DFT results

| compound | symmetry | system | functional | remark | result |
|---|---|---|---|---|---|
| SiO2 on Si0.75Ge0.25(001) with the in-plane lattice parameter of the Si0.75Ge0.25 fixed to that of Si | - | Si dangling bond (backed by two Si and one Ge, a centre of the Pb family) near the interface, 0.9 Å into the Si0.75Ge0.25 from interface 1, total charge 0, reaction: Si-H → bare Si + H on a nearby anion | DFT-HSE06 | one path at one site in one model; this method missed its lab check | Ea (forward) 2.02 eV; reverse activation energy 0.08 eV; energy of reaction (final minus initial state) 1.93 eV |
| a parallel bilayer of InSe in AbbA BccB stacking | - | under a vertical pressure of 1 GPa, sites lettered from the bottom, anions in capitals | optB86b-vdW | not checked against measurements | change in electrostatic potential from the bottom vacuum to the top vacuum -12.7 mV; wavenumber of the rigid-layer shear mode 16.4 cm^-1; layer-breathing phonon frequency with the layers treated as rigid 29.2 cm^-1; difference in mean electrostatic potential at the atomic sites (upper layer minus lower) -13.4 mV |
| RuSi | Pm-3m, #221 | freestanding (110) thin film (t = 0.21 nm), 1 monolayer, 300 K, transport along [001] | RPBE on rescaled r2SCAN geometries | not checked against measurements | width-normalized ballistic conductance 3.47 G₀/nm; ballistic conductance per unit cross-sectional area 1.29 ×10¹⁵ S/m²; (G_bal/A)/(G_bal/A)_bulk 2.90; bulk-normalized conductivity (CRTA, same τ as bulk) 1.48; G↑/(G↑ + G↓) in the ballistic limit (↑ = majority spin) 40 % |
| α-Hf | - | geometry optimized at the r²SCAN level | LAK + Boltzmann transport with a constant relaxation time | the same calculation in r2SCAN missed its lab check on Hall coefficients for a constant mean free path | low-field Hall coefficient R0 for H ∥ a at T = 295 K -2.73 ×10⁻¹⁰ m³/C; low-field ordinary Hall coefficient RH at 295 K for B ∥ c -0.547 ×10⁻¹⁰ m³/C; direction-averaged ordinary low-field Hall coefficient RH at 295 K (negative for electrons) -2.00 ×10⁻¹⁰ m³/C |
| isolated Y⁰–Lu⁰ atom pair | - | lowest state identified, atoms colliding head-on, vs. initial relative kinetic energy | scalar-relativistic ωB97M-V | not checked against measurements | apsis of the collision at 1000 eV 0.690 angstrom; apsis of the collision at 3000 eV 0.511 angstrom |
| the gas-phase dissociative ionization e⁻ + Nb(NtBu)F → NbF⁺ + NtBu + 2 e⁻ | - | - | B2GP-PLYP-D3(BJ)//ωB97X-D3(BJ) | not checked against measurements; an electronic state is unsure | thermochemical reaction threshold ΔE(0 K) 13.02 eV |
| bare Si(100), with buckled dimers (p(2×2)) | - | N atom (bonded to 2 H and N) of intact adsorbed N2H4, coverage 0.85 per nm² | r2SCAN ΔSCF on r2SCAN+rVV10 geometries | not checked against measurements; at best metastable, as a reacted form is lower | initial-state N 1s CLS vs. N with 2 H and one N as nearest neighbors in N2H4 vapor 2.13 eV |
| GaN:Zn (P6₃mc) with [Zn] = 9.2×10²⁰ cm⁻³ (2.08% of Ga sites) | - | periodic dopants in charge state q = 0, undoped lattice parameters from r2SCAN, w/o SOC | TASK on r2SCAN geometries | the same calculation in HSE06 missed its lab check | increase in the optical gap ΔEg,opt (undoped host, rigid bands, equal hole density) 0.235 eV; hole optical mass from rigid-band filling of the pure host to the same carrier concentration 1.41 m₀; unscreened plasma frequency ħω_p (rigid-band model of the undoped host, same hole density) 0.946 eV |
| rutile O2Sn | P4_2/mnm, #136 | Mn diffusing interstitially, path: the lowest for long-range travel along one line, charge +3 | DFT-r2SCAN | not checked against measurements | migration barrier 0.64 eV; volume of migration, defined as +∂Em/∂p 1.7 Å^3 |
| OH/H-terminated GaN(10-10) (one OH per surface Ga, one H per surface N) | - | etch step *Ga + *OH + HCl(g) → *Ga-Cl + H2O(g) (HCl turning OH into H2O), periodic slab with a lateral area of 0.99 nm² | r2SCAN+rVV10 | the saddle covers only a later part of the step | zero-point correction to the activation barrier (from the start of the path) 0.02 eV; zero-point energy correction to the TS energy with respect to the isolated reactants 0.15 eV |
| gaseous tris(dimethylamido)bismuth (Bi(NMe2)3) | - | Bi atom (bonded to 3 N), gas phase, single molecule | r2SCAN ΔSCF on r2SCAN+rVV10 geometries | its lab check passed, but lacked some of these elements | core-level Bi 4f7/2 binding-energy shift (relative to Bi bonded to 3 C in gaseous BiMe3) 0.36 eV; initial-state part of the Bi 4f7/2 shift (relative to Bi bonded to 3 C in gaseous BiMe3) 0.62 eV; final-state (screening) part of the Bi 4f7/2 shift (relative to Bi bonded to 3 C in gaseous BiMe3) -0.26 eV |
| monoclinic (P21/c) ZrO2 with La on 6.25% of the cation sites, Y on 6.25% of the cation sites and compensating vacancies on 3.12% of the O sites | - | stress-free, one quasi-random Zr28La2Y2O62 cell | HSE06 on r2SCAN+rVV10 geometries | not checked against measurements | computed Eg (counting any defect levels) 5.3 eV |
| gaseous CH3OCH2C(O)CH3 | - | - | ωB97M-V//ωB97X-D3(BJ) | not checked against measurements | adiabatic ionisation energy 8.95 eV |
| interstitial O in amorphous InGaZnO4 (cooled at 3 K/ps) | - | at a site where it rests at charge 0 as a peroxide ion, with O bonded to Ga at 1.98 Å, In at 2.13 Å, and O bonded to Zn at 2.01 Å, In at 2.23 Å, Fermi level at the conduction band minimum, against ½O2 | DFT-r2SCAN | a learned potential made the glass; not checked against measurements, and a related check on crystals missed; a single hole may be bound too weakly; one site in one model | ΔEf (charge -1) 0.25 eV |
| isolated Cl⁰–Hf⁰ atom pair | - | lowest state identified, atoms colliding head-on, vs. initial relative kinetic energy | scalar-relativistic LDA | not checked against measurements; lacks spin-orbit coupling, which matters here | apsis of the collision at 1 eV 1.676 angstrom; apsis of the collision at 3 eV 1.627 angstrom; apsis of the collision at 10 eV 1.503 angstrom; apsis of the collision at 30 eV 1.314 angstrom; apsis of the collision at 100 eV 1.051 angstrom |
| WOF adsorbed on Si-terminated tetragonal WSi2(112) | - | - | r2SCAN+rVV10//rev-vdW-DF2 | the same calculation in rev-vdW-DF2 missed its lab check on binding energies | ΔG_ads (harmonic approximation, 200 °C, 10 Pa) -4.63 eV; ΔG_ads (harmonic approximation, 300 °C, 10 Pa) -4.34 eV; ΔG_ads (harmonic approximation, 400 °C, 10 Pa) -4.04 eV |